Q: What does the study of doping limits (r²SCAN+rVV10, against HSE06's band edges) give for copper(I) dicyanamide (space group Cmcm, no. 63)?
A: The n-type doping limit below the conduction-band bottom is 0.62 eV and the p-type doping limit above the valence-band top is 0.48 eV.

Task: estimate the the study of doping limits (r²SCAN+rVV10, against HSE06's band edges) result for Al4Ca4PrTb3Te16 (space group P1, no. 1).
Answer: n-type doping limit below the conduction-band bottom 0.73 eV and lower doping limit 0.73 eV

Q: What does the study of doping limits (r²SCAN, against HSE06's band edges) give for In2O5Sn (space group C2/c, no. 15)?
A: The n-type doping limit below the conduction-band bottom is -1.05 eV and the p-type doping limit above the valence-band top is 2.29 eV.

Task: estimate the the study of doping limits (r²SCAN, against HSE06's band edges) result for cation-ordered rock-salt trilithium niobate.
Answer: n-type doping limit below the conduction-band bottom 0.16 eV and p-type doping limit above the valence-band top 1.36 eV

Q: What does the study of doping limits (r²SCAN+rVV10, against HSE06's band edges) give for Al7Sb2Te8 (space group P1, no. 1)?
A: The n-type doping limit below the conduction-band bottom is 0.59 eV, the p-type doping limit above the valence-band top is 0.49 eV and the lower doping limit is 0.49 eV.

Task: estimate the the study of doping limits (r²SCAN+rVV10, against HSE06's band edges) result for In6Se7 (space group P21/m, no. 11).
Answer: n-type doping limit below the conduction-band bottom 0.28 eV and p-type doping limit above the valence-band top -0.15 eV

Task: estimate the the study of doping limits (r²SCAN+rVV10, against HSE06's band edges) result for ordered In0.5Ga0.5As (space group Pmc21, no. 26).
Answer: n-type doping limit below the conduction-band bottom -0.69 eV

Task: estimate the the study of doping limits (r²SCAN+rVV10, against HSE06's band edges) result for GaIn4Mg10Na5Te20 (space group P21, no. 4).
Answer: n-type doping limit below the conduction-band bottom 1.03 eV, p-type doping limit above the valence-band top 1.12 eV and lower doping limit 1.03 eV

Task: estimate the the study of doping limits (r²SCAN, against HSE06's band edges) result for CdSnO3 (space group Pnma).
Answer: n-type doping limit below the conduction-band bottom -1.39 eV and p-type doping limit above the valence-band top 1.67 eV

Q: What does the study of doping limits (r²SCAN+rVV10, against HSE06's band edges) give for In2MgP4S12 (space group P2, no. 3)?
A: The n-type doping limit below the conduction-band bottom is 0.92 eV.

Q: What does the study of doping limits (r²SCAN, against HSE06's band edges) give for GeRhTe (space group Pbca, no. 61)?
A: The n-type doping limit below the conduction-band bottom is -0.70 eV, the p-type doping limit above the valence-band top is -0.13 eV and the lower doping limit is -0.70 eV.

Task: estimate the the study of doping limits (r²SCAN+rVV10, against HSE06's band edges) result for MoSe3TeW (space group Cm, no. 8).
Answer: n-type doping limit below the conduction-band bottom -1.03 eV

Task: estimate the the study of doping limits (r²SCAN, against HSE06's band edges) result for orthorhombic kappa-gallia.
Answer: n-type doping limit below the conduction-band bottom -0.49 eV, p-type doping limit above the valence-band top 1.64 eV and lower doping limit -0.49 eV

Task: estimate the the study of doping limits (r²SCAN, against HSE06's band edges) result for calcium monosulfide (space group P63/mmc, no. 194).
Answer: n-type doping limit below the conduction-band bottom -1.16 eV

Q: What does the study of doping limits (r²SCAN+rVV10, against HSE06's band edges) give for AsBaFZn (space group P4/nmm, no. 129)?
A: The n-type doping limit below the conduction-band bottom is -0.30 eV.

Q: What does the study of doping limits (r²SCAN+rVV10, against HSE06's band edges) give for Sb2S3 (space group R-3m)?
A: The n-type doping limit below the conduction-band bottom is 0.49 eV.

Q: What does the study of doping limits (r²SCAN+rVV10, against HSE06's band edges) give for Sb8Se3S9 (space group P-1)?
A: The n-type doping limit below the conduction-band bottom is 0.40 eV and the p-type doping limit above the valence-band top is 0.26 eV.

Task: estimate the the study of doping limits (r²SCAN, against HSE06's band edges) result for KCu2PO4 (space group I4/mcm).
Answer: n-type doping limit below the conduction-band bottom 1.53 eV

Task: estimate the the study of doping limits (r²SCAN, against HSE06's band edges) result for AgAuS3Te (space group P21/m, no. 11).
Answer: n-type doping limit below the conduction-band bottom -0.35 eV, p-type doping limit above the valence-band top -0.53 eV and lower doping limit -0.53 eV

Task: estimate the the study of doping limits (r²SCAN, against HSE06's band edges) result for AuNa5O3 (space group Ibam, no. 72).
Answer: n-type doping limit below the conduction-band bottom 0.70 eV

Task: estimate the the study of doping limits (r²SCAN, against HSE06's band edges) result for Cu2O3Si (space group P41, no. 76).
Answer: n-type doping limit below the conduction-band bottom 1.39 eV and p-type doping limit above the valence-band top -0.18 eV

Q: What does the study of doping limits (r²SCAN, against HSE06's band edges) give for Ag4O4STe (space group P213, no. 198)?
A: The n-type doping limit below the conduction-band bottom is -0.18 eV and the p-type doping limit above the valence-band top is 0.52 eV.

Task: estimate the the study of doping limits (r²SCAN, against HSE06's band edges) result for Al4Bi2O9 (space group Pbam, no. 55).
Answer: n-type doping limit below the conduction-band bottom 0.77 eV and p-type doping limit above the valence-band top 0.60 eV

Q: What does the study of doping limits (r²SCAN+rVV10, against HSE06's band edges) give for AlI6Y (space group Fdd2, no. 43)?
A: The n-type doping limit below the conduction-band bottom is 0.01 eV.

Q: What does the study of doping limits (r²SCAN, against HSE06's band edges) give for Ba2TaN3 (space group C2/c)?
A: The n-type doping limit below the conduction-band bottom is -0.38 eV.

Task: estimate the the study of doping limits (r²SCAN+rVV10, against HSE06's band edges) result for Sr9Bi2Te6 (space group P21/c).
Answer: n-type doping limit below the conduction-band bottom -0.05 eV

Task: estimate the the study of doping limits (r²SCAN+rVV10, against HSE06's band edges) result for Ge19Si4Sn3 (space group C2, no. 5).
Answer: n-type doping limit below the conduction-band bottom -0.31 eV

Q: What does the study of doping limits (r²SCAN+rVV10, against HSE06's band edges) give for MgGa2I8 (space group C2/m)?
A: The n-type doping limit below the conduction-band bottom is 0.39 eV and the p-type doping limit above the valence-band top is 0.16 eV.

Task: estimate the the study of doping limits (r²SCAN+rVV10, against HSE06's band edges) result for AsOYZn (space group P4/nmm, no. 129).
Answer: n-type doping limit below the conduction-band bottom 0.88 eV and p-type doping limit above the valence-band top -0.62 eV

Q: What does the study of doping limits (r²SCAN, against HSE06's band edges) give for zinc orthosilicate-I?
A: The n-type doping limit below the conduction-band bottom is -0.47 eV and the p-type doping limit above the valence-band top is 1.03 eV.

Q: What does the study of doping limits (r²SCAN+rVV10, against HSE06's band edges) give for GeHf2S4Se (space group P3m1, no. 156)?
A: The n-type doping limit below the conduction-band bottom is -0.42 eV.

Task: estimate the the study of doping limits (r²SCAN, against HSE06's band edges) result for AsLi4Sb3Sr4 (space group Pmc21, no. 26).
Answer: n-type doping limit below the conduction-band bottom -0.20 eV and p-type doping limit above the valence-band top -0.78 eV